| formula | space group | case | method | remark | result | lab value |
|---|---|---|---|---|---|---|
| ScHf2Ir9 | P4/mmm | neutral Ir vacancy (site 1 of 4), 24-atom cell | r²SCAN | - | mean radial shift ⟨Δr⟩ of the defect's first neighbours (negative if inward) -0.008 Å; maximum change in position of a host atom 0.026 Å | - |
| Rb2Hg2SnI4 | I4/mmm | (101) surface, 6.3 Å film | PBEsol | - | calculated energy gap 0.8 eV | - |
| Ni4Co8Pd3Pt | P3m1 | - | EAM (force field) | - | C44 50.70 GPa; maximum zone-centre phonon frequency ω_max of the modelled cell 295.2 cm⁻¹; alloy formation enthalpy from the P3m1 parent compounds NiCo2Pd and NiCo2Pt 11.93 meV/atom; Poisson's ratio (Voigt–Reuss–Hill average) 0.355; longitudinal wave speed cL in a polycrystal 4.952 km/s; polycrystalline transverse sound velocity 2.349 km/s | - |
| Sr3Pd4Sb4 | Immm | neutral vacancy on the palladium sublattice (3-fold site), 33-atom simulation cell | r²SCAN | - | mean radial shift ⟨Δr⟩ of the defect's first neighbours (negative if inward) -0.087 Å; maximum change in position of a host atom 0.113 Å | - |
| SrMoNiP2 | I-4m2 | neutral Mo-on-Ni antisite, 25-atom cell | PBEsol | - | average DOS within approximately ±0.4 eV of the Fermi level 0.568 states/eV per atom | - |
| NbVFe2 | P4/mmm | (110) surface, 7.9 Å film | r²SCAN | doubtful | WF 4.5 eV | - |
| Co2PtNiCu4 | P3m1 | (11-20) slab, 5.1 Å slab | HSE06 | doubtful: it includes the strain energy of another functional's geometry | specific surface energy 1.6 J/m2 | - |
| CdI2-type hafnium disulfide | - | selenium-for-sulfur substitution, 1 out of 18 | HSE06+D3(BJ) | - | calculated widest band gap in the vicinity of the Fermi level 1.484 eV; calculated HOMO-LUMO gap 1.484 eV | undoped HfS2 (P-3m1): band gap 2.0 eV (indirect) |
| Sr2PdAg | Fm-3m | - | PET-MAD-S 1.6 (machine-learned potential) | - | lowest zone-center optical phonon frequency (negative if imaginary) 55.55 cm⁻¹ | - |
| WMoRu6 | P-3m1 | - | r²SCAN | - | average DOS within approximately ±0.4 eV of the Fermi level 0.954 states/eV per atom | - |
| ordered In0.5Ga0.5S0.125Se0.875 | Cm | neutral sulfur-on-indium antisite (site 3 of 4), 48-atom cell, chemical potentials of the pure elements | HSE06+D3(BJ) | doubtful: it includes the strain energy of another functional's geometry | E_form 2.4 eV | - |
| protactinium tetrachloride (PaCl4) | I41/amd | (001) slab, 9.4 Å slab | HISS | - | calculated energy gap 3.5 eV | - |
| HfNb2Sb | Cmcm | (001) slab, 7.1 Å slab | HSE06 | - | WF 3.9 eV | - |
| Y2CoZn | P4/mmm | neutral yttrium-on-zinc antisite, 32-atom simulation cell | PBEsol | - | average DOS within approximately ±0.4 eV of the Fermi level 0.797 states/eV per atom; electron spin polarization in an energy window around EF -8.04 %; net spin magnetisation per cell 3.968 μ_B; max. atomic spin moment ms 0.761 μ_B | - |
| 2H-aluminum nitride | - | niobium-for-aluminum substitution, 1 out of 24 | PBEsol | - | calculated widest band gap in the vicinity of the Fermi level 2.919 eV; calculated HOMO-LUMO gap 0.651 eV | undoped AlN (hexagonal, P63mc): band gap 5.9 eV (293 K) |
| Ta8Nb3 | C2/m | (001) slab, 10.9 Å slab | HSE06 | - | WF 3.7 eV | - |
| Co4Ni | Immm | - | PBEsol+SOC | - | calculated energy gap 0.0 eV | - |
| LaPtSn | P31m | indium-for-tin substitution, 1 out of 9 | optB88-vdW | doubtful: it includes the strain energy of another functional's geometry | ΔE_sub 0.0 eV | - |
| YCuP | P-6m2 | - | PET-OMat-S (machine-learned potential) | - | C44 72.32 GPa; Poisson's ratio (Voigt–Reuss–Hill average) 0.207; longitudinal wave speed cL in a polycrystal 5.977 km/s; polycrystalline transverse sound velocity 3.632 km/s; θD from elastic constants 458.9 K | - |
| Ag2Cu | P3m1 | palladium-for-silver substitution (site 6 of 6), 1 out of 24 | HSE06 | - | average DOS within approximately ±0.4 eV of the Fermi level 0.226 states/eV per atom | - |
| WPt6Cu5 | Cmmm | - | EAM (force field) | doubtful: it relaxed to a cell whose proportions differ from the given one's by over 8% | Voigt–Reuss–Hill shear modulus 52.27 GPa; polycrystalline Young's modulus (Hill) 144.2 GPa; Poisson's ratio (Voigt–Reuss–Hill average) 0.380; longitudinal wave speed cL in a polycrystal 3.964 km/s; polycrystalline transverse sound velocity 1.745 km/s; θD from elastic constants 246.4 K | - |
| KBa2BiO5 | Immm | - | r²SCAN | - | conduction-band effective mass 0.76 mₑ | - |
| Mn3ZnC | Pm-3m | P substituting for C, 25% P | PBEsol+DMFT | - | largest persistent d-electron local moment in the paramagnet 1.986 μ_B; largest instantaneous d-shell magnetic moment 2.660 μ_B | - |
| Fe8Al | I4/mmm | neutral Al-on-Fe antisite (next to 2 Al and 12 Fe), 27-atom cell | LDA | - | average DOS within approximately ±0.4 eV of the Fermi level 0.957 states/eV per atom; electron spin polarization in an energy window around EF -6.03 %; max. atomic spin moment ms 2.301 μ_B | - |